Computed values

Au8Sn2Bi (C2/m, no. 12) / DFT (r2SCAN) / PDOS(EF) of gold 5d orbitals per eV per atom of Au: 0.097 / PDOS(EF) of tin 5s orbitals per eV per atom of Sn: 0.12 / PDOS(EF) of tin 5p orbitals per eV per atom of Sn: 0.42 / PDOS(EF) of bismuth 6s orbitals per eV per atom of Bi: 0.023 / PDOS(EF) of bismuth 6p orbitals per eV per atom of Bi: 0.91
Ni7Ir2Cu2 (P-1, no. 2) / DFT (r2SCAN) / PDOS(EF) of nickel 3d orbitals per eV per atom of Ni: 0.96 / PDOS(EF) of iridium 5d orbitals per eV per atom of Ir: 0.99 / PDOS(EF) of copper 3d orbitals per eV per atom of Cu: 0.25
Ca6Ge5N2 (Pmmn, no. 59) / DFT (r2SCAN) / PDOS(EF) of calcium 3d orbitals per eV per atom of Ca: 0.093 / PDOS(EF) of germanium 4s orbitals per eV per atom of Ge: 0.003 / PDOS(EF) of germanium 4p orbitals per eV per atom of Ge: 0.14 / PDOS(EF) of nitrogen 2p orbitals per eV per atom of N: 0.049
TiIrPtGa (I-4m2) / DFT (r2SCAN) / PDOS(EF) of titanium 3d orbitals per eV per atom of Ti: 0.22 / PDOS(EF) of iridium 5d orbitals per eV per atom of Ir: 0.055 / PDOS(EF) of platinum 5d orbitals per eV per atom of Pt: 0.066 / PDOS(EF) of gallium 4s orbitals per eV per atom of Ga: 0.003 / PDOS(EF) of gallium 4p orbitals per eV per atom of Ga: 0.062
CsCl-type LiHg (Pm-3m) / DFT (r2SCAN) / PDOS(EF) of mercury 5d orbitals per eV per atom of Hg: 0.008
Sr2CoPtN (P4/mmm) / DFT (r2SCAN) / PDOS(EF) of strontium 4d orbitals per eV per atom of Sr: 0.021 / PDOS(EF) of cobalt 3d orbitals per eV per atom of Co: 0.047 / PDOS(EF) of platinum 5d orbitals per eV per atom of Pt: 0.052 / PDOS(EF) of nitrogen 2p orbitals per eV per atom of N: 0.002
Y3RuAg (C2/m, no. 12) / DFT (r2SCAN) / PDOS(EF) of yttrium 4d orbitals per eV per atom of Y: 0.70 / PDOS(EF) of ruthenium 4d orbitals per eV per atom of Ru: 0.24 / PDOS(EF) of silver 4d orbitals per eV per atom of Ag: 0.050
Ba2Pd4BiSb3 (P-4m2) / r2SCAN+rVV10 / PDOS(EF) of barium 5d orbitals per eV per atom of Ba: 0.43 / PDOS(EF) of palladium 4d orbitals per eV per atom of Pd: 0.30 / PDOS(EF) of bismuth 6s orbitals per eV per atom of Bi: 0.030 / PDOS(EF) of bismuth 6p orbitals per eV per atom of Bi: 0.46 / PDOS(EF) of antimony 5s orbitals per eV per atom of Sb: 0.043 / PDOS(EF) of antimony 5p orbitals per eV per atom of Sb: 0.55
Fe3Al (I4/mmm, no. 139) / DFT (r2SCAN) / PDOS(EF) of iron 3d orbitals per eV per atom of Fe: 0.51 / PDOS(EF) of aluminum 3p orbitals per eV per atom of Al: 0.26
Y2NiGe4 (Amm2, no. 38) / DFT (r2SCAN) / PDOS(EF) of yttrium 4d orbitals per eV per atom of Y: 0.39 / PDOS(EF) of nickel 3d orbitals per eV per atom of Ni: 0.37 / PDOS(EF) of germanium 4s orbitals per eV per atom of Ge: 0.031 / PDOS(EF) of germanium 4p orbitals per eV per atom of Ge: 0.22
SrOs2O8 (C2/m, no. 12) / r2SCAN+rVV10 / PDOS(EF) of strontium 4d orbitals per eV per atom of Sr: 0.062 / PDOS(EF) of osmium 5d orbitals per eV per atom of Os: 1.06 / PDOS(EF) of oxygen 2p orbitals per eV per atom of O: 0.36
Ag3PtCl2F6 (C2/m, no. 12) / DFT (r2SCAN) / PDOS(EF) of silver 4d orbitals per eV per atom of Ag: 0.90 / PDOS(EF) of platinum 5d orbitals per eV per atom of Pt: 0.35 / PDOS(EF) of chlorine 3p orbitals per eV per atom of Cl: 0.81 / PDOS(EF) of fluorine 2p orbitals per eV per atom of F: 0.14
FeNi6Sb (P4/mmm) / DFT (r2SCAN) / PDOS(EF) of iron 3d orbitals per eV per atom of Fe: 0.28 / PDOS(EF) of nickel 3d orbitals per eV per atom of Ni: 0.86 / PDOS(EF) of antimony 5s orbitals per eV per atom of Sb: 0.014 / PDOS(EF) of antimony 5p orbitals per eV per atom of Sb: 0.32
TiCo3B2 (P6/mmm, no. 191) / DFT (r2SCAN) / PDOS(EF) of titanium 3d orbitals per eV per atom of Ti: 0.56 / PDOS(EF) of cobalt 3d orbitals per eV per atom of Co: 0.52 / PDOS(EF) of boron 2p orbitals per eV per atom of B: 0.16
ZnGa6Al2 (P-6m2, no. 187) / DFT (r2SCAN) / PDOS(EF) of zinc 3d orbitals per eV per atom of Zn: 0.010 / PDOS(EF) of gallium 4s orbitals per eV per atom of Ga: 0.12 / PDOS(EF) of gallium 4p orbitals per eV per atom of Ga: 0.29 / PDOS(EF) of aluminum 3p orbitals per eV per atom of Al: 0.26
HfNb6Mo2 (C2/m, no. 12) / DFT (r2SCAN) / PDOS(EF) of hafnium 5d orbitals per eV per atom of Hf: 0.78 / PDOS(EF) of niobium 4d orbitals per eV per atom of Nb: 0.97 / PDOS(EF) of molybdenum 4d orbitals per eV per atom of Mo: 0.78